First-principles data

- orthorhombic Bi<sub>2</sub>S<sub>2</sub>Se (No. 71): TASK hole effective mass (harmonic mean over directions) 0.274 m_0
- orthorhombic Fe<sub>2</sub>PbSn (No. 44): HSE06 net magnetization 1.43 μ_B/atom